Hf3 S3 Se2 Te1 (space group Cm, No. 8) by optB88-vdW (remark: doubtful: it includes the strain energy of another functional's geometry) => formation energy -1.49 eV per atom
2H-GaP by r2SCAN => formation energy -0.51 eV per atom [measured: GaP (sphalerite, F-43m): formation enthalpy -24.4 kcal/mol, or -0.529 eV/atom (298 K, dissociation pressure)]
Al2 In3 N5 (space group I-4m2, No. 119) by mBEEF (remark: doubtful: it includes the strain energy of another functional's geometry) => formation energy -0.58 eV per atom
As1 Pt1 Y1 (space group P-6m2, No. 187) by r2SCAN => formation energy -1.38 eV per atom
Fe1 Hf3 Rh2 (space group P4/mmm, No. 123) by LDA (remark: doubtful: it includes the strain energy of another functional's geometry) => formation energy -0.67 eV per atom
As1 Au1 Mg2 (space group Fm-3m, No. 225) by PBEsol => formation energy -0.44 eV per atom
Au3 Zr1 (space group P63/mmc, No. 194) by PBEsol => formation energy -0.46 eV per atom
Cu2MoBr6 (space group R-3) by HSE06 (remark: doubtful: it includes the strain energy of another functional's geometry) => formation energy -0.60 eV per atom
As2 Bi1 Ga4 N1 (space group I-42m, No. 121) by HSE06 => formation energy -0.21 eV per atom
AgMgAlTe3 (space group Cm) by r2SCAN => formation energy -0.62 eV per atom
Ca6 Cd3 Ga2 Mg1 (space group I4mm, No. 107) by r2SCAN => formation energy -0.36 eV per atom
Mg1 Zr1 (space group P4/nmm, No. 129) by vdW-DF-cx (remark: doubtful: it includes the strain energy of another functional's geometry) => formation energy -0.01 eV per atom
Ga2 Mg2 Se5 (space group P-3m1, No. 164) by PBEsol+D3(BJ) (remark: doubtful: it includes the strain energy of another functional's geometry) => formation energy -0.85 eV per atom
In2ZnHfN4 (space group Pm) by r2SCAN (remark: doubtful: two programs disagree under PBEsol) => formation energy -0.56 eV per atom
S1 Se2 Si2 Te1 (space group Cm, No. 8) by r²SCAN+D3(BJ) => formation energy -0.45 eV per atom
As2 Ga1 In2 P1 (space group I-4m2, No. 119) by PBEsol => formation energy -0.22 eV per atom